Calculations on Cr3AgO8 [C2/m] with GGA-PBEsol yield an optical transition energy (median) of 2.572 eV. With SCAN, we obtain for CaPb4S5 [I4/m, #87] an optical transition energy (median) of 3.549 eV.